{"formula": "thermal ALD of ruthenium on (10-15)-oriented ruthenium by sequential exposure to Ru(dmpd)2 and H2O", "case": "doses: 10 Pa for 2 s then 100 Pa for 10 s, with 5 s purges, dmpd: 2,4-dimethylpentadienyl", "xc": "a mean-field microkinetic model on rev-vdW-DF2 (worse than guessing on published processes)", "remark": "this model missed its lab check; every site acts as a step edge in the model; the precursor already loosens a ligand as it lands; the model has no sink for the precursor's carbon, so any that stays limits growth; no sign that the precursor is stable; the precursor may go on decomposing, so the real window may end far lower; the film may be impure", "maximum deposition temperature within the ALD window, scanned from 50 to 400 °C [°C]": 400}
{"formula": "Pt(111) substrate under thermal ALD cycles of CpPtMe3 followed by NH3", "case": "doses: 10 Pa for 2 s then 100 Pa for 10 s, with 5 s purges", "xc": "a mean-field microkinetic model on r2SCAN+rVV10//rev-vdW-DF2 (worse than guessing on published processes)", "remark": "this model missed its lab check; the precursor already loosens a ligand as it lands; the model has no sink for the precursor's carbon, so any that stays limits growth; no sign that the precursor is stable", "maximum deposition temperature within the ALD window, scanned from 50 to 400 °C [°C]": 400}